DFT results

With LAK ΔSCF on r²SCAN geometries, we obtain for a Zn atom (neighbours O at 1.97, 1.99, 2.02, 2.23 and 2.33 Å; nearest metal Zn at 2.78 Å; 3.89 Å from the defect) at interstitial H (charge +1; as a hydroxyl; nearest metals Ga at 2.3 Å, Ga at 2.4 Å, Zn at 2.6 Å, Zn at 2.6 Å and Ga at 2.9 Å) in glassy InGaZnO4 (remark: not checked against measurements; a learned potential made the glass; without the cell's charged background, about 0.2 eV higher per unit of positive charge) a core-level Zn 2p binding-energy shift (relative to its element's mean in the defect-free film) of -0.02 eV.